LAK on r²SCAN geometries gives an In atom (bonded to 5 O; to 6 O without the defect; 2.89 Å from the defect) at interstitial H (charge -1; as H on metal; nearest metals Zn at 1.7 Å, In at 1.9 Å, In at 2.9 Å, Zn at 3.1 Å and In at 3.5 Å) in amorphous mixed oxide of indium, gallium and zinc in the atomic proportions 5:1:3 (remark: such values missed their lab check, which had only other elements; a learned potential made the glass; usually not the lowest form at this charge; includes a lasting rearrangement of the glass) a quadrupole coupling C_Q of ¹¹⁵In of 304 MHz.
r²SCAN+rVV10//rev-vdW-DF2 predicts that the reaction Mo(C6H6)(CO)3* → Mo(cyclo[CCHCHCHCHCH])(CO)3* + H* on Mo(110) precovered with 11.4 O per nm² (1.75 nm² cell) (remark: this method puts whole depositions too far uphill; the layer rearranges into a higher form than its reference, and a lower one may exist; the layer has a lower arrangement that the search missed) has a reaction energy (each species adsorbed separately) of 0.88 eV.
LAK on r²SCAN geometries gives a Zn atom (bonded to 4 O at 1.96 to 2.07 Å) in amorphous InGaZnO4 (defect-free, quenched sample 6) (remark: such values missed their lab check; a learned potential made the glass) a quadrupole coupling C_Q of ⁶⁷Zn of -15.3 MHz.
r²SCAN+rVV10 gives AlMe3 adsorbed on fluorinated rutile TiO2(110), with 5.2 terminal F and 5.2 bridging F per nm² (coverage 0.87 per nm², intact) (remark: the gap nearly closes, so it's sensitive to the cell and method; the surface is metastable, as it has a lower form; at best metastable, as a reacted form is lower in r2SCAN+rVV10) a shortest nonbonded distance from adsorbate Al to surface F of 2.81 Å and a largest change in Al-C bond length on adsorption of 0.012 Å.